Computed values

Crystal  Space group  System  Functional  Remark  Result
GaPb2Pt2  P-3m1  compare: unasked  BEEF-vdW  -  formation energy calculated with the BEEF-vdW functional -0.286 eV atom⁻¹; BEEF-vdW ensemble spread in E_form 0.066 eV atom⁻¹
Ga8Rh7  Pm-3m  compare: mixture  BEEF-vdW  -  formation energy calculated with the BEEF-vdW functional -0.601 eV atom⁻¹; BEEF-vdW ensemble spread in E_form 0.115 eV atom⁻¹; uncertainty in the energy above the competing-phase mixture 12 meV/atom; ensemble probability of stability against decomposition into its competing phases 1 %
IrPtSi  Pnma  compare: mixture  BEEF-vdW  -  formation energy calculated with the BEEF-vdW functional -0.643 eV atom⁻¹; BEEF-vdW ensemble spread in E_form 0.078 eV atom⁻¹; uncertainty in the energy above the competing-phase mixture 23 meV/atom; ensemble probability of stability against decomposition into its competing phases 100 %
BPt3Tc  P-3m1  compare: unasked  BEEF-vdW  -  formation energy calculated with the BEEF-vdW functional -0.170 eV atom⁻¹; BEEF-vdW ensemble spread in E_form 0.031 eV atom⁻¹
N3Ta2  P-4m2  compare: mixture  BEEF-vdW  -  formation energy calculated with the BEEF-vdW functional -0.959 eV atom⁻¹; BEEF-vdW ensemble spread in E_form 0.218 eV atom⁻¹; uncertainty in the energy above the competing-phase mixture 58 meV/atom; ensemble probability of stability against decomposition into its competing phases 24 %
BaMo2As2  Immm  compare: mixture  BEEF-vdW  -  formation energy calculated with the BEEF-vdW functional -0.488 eV atom⁻¹; BEEF-vdW ensemble spread in E_form 0.117 eV atom⁻¹; uncertainty in the energy above the competing-phase mixture 52 meV/atom; ensemble probability of stability against decomposition into its competing phases 10 %
Pb2Pt  I4/mcm  compare: mixture  BEEF-vdW  relaxed again to a volume 9% larger than its try's  formation energy calculated with the BEEF-vdW functional -0.135 eV atom⁻¹; BEEF-vdW ensemble spread in E_form 0.054 eV atom⁻¹; uncertainty in the energy above the competing-phase mixture 28 meV/atom; ensemble probability of stability against decomposition into its competing phases 30 %
Hf10N12Sc  R3m  compare: mixture  BEEF-vdW  -  formation energy calculated with the BEEF-vdW functional -1.578 eV atom⁻¹; BEEF-vdW ensemble spread in E_form 0.228 eV atom⁻¹; uncertainty in the energy above the competing-phase mixture 15 meV/atom; ensemble probability of stability against decomposition into its competing phases 0.0 %
K5GdO4  Pmmn  compare: mixture  BEEF-vdW  -  formation energy calculated with the BEEF-vdW functional -1.747 eV atom⁻¹; BEEF-vdW ensemble spread in E_form 0.250 eV atom⁻¹; uncertainty in the energy above the competing-phase mixture 31 meV/atom; ensemble probability of stability against decomposition into its competing phases 56 %
HNTh  R-3m  compare: structure  BEEF-vdW  -  formation energy calculated with the BEEF-vdW functional -1.233 eV atom⁻¹; BEEF-vdW ensemble spread in E_form 0.203 eV atom⁻¹; σ(ΔE) relative to the lower-energy polymorph reported in its trial 16 meV/atom; fraction of the ensemble placing it below the lower-energy structure in its trial report 13 %